Measurements on Si (Fd-3m) find a = 5.43 Å (diamond, 300 K) and a density of 2.33 g/cm³ (bulk). With DFT-PBEsol, we obtain for diamond cubic Si (space group Fd-3m) a lattice constant a of 5.432 Å, a density of 2.328 g/cm³, a mean distance to the nearest neighbour of 2.352 Å and a mean distance from Si to its 4 nearest neighbours of 2.352 Å. With PBE+D3(BJ), we obtain for a two-dimensional crystal of HfSe2 (two layers, parallel, Se over a deeper Se) a lattice constant a of 3.726 Å, a mean distance to the nearest neighbour of 2.672 Å, a height between the outermost atoms of 9.281 Å and a spacing of the two layers' centres of 6.106 Å. Calculations on WMoSe2Te2 (space group P3m1) with rev-vdW-DF2 yield a lattice constant a of 3.418 Å, a lattice constant c of 13.53 Å, a density of 8.405 g/cm³, a mean distance to the nearest neighbour of 2.613 Å and a mean distance from Te to its 3 nearest neighbours of 2.726 Å. With PBE+D3(BJ), we obtain for a two-dimensional crystal of WS2 (two layers, parallel, S over W) a lattice constant a of 3.157 Å, a mean distance to the nearest neighbour of 2.409 Å, a height between the outermost atoms of 9.222 Å and a spacing of the two layers' centres of 6.069 Å.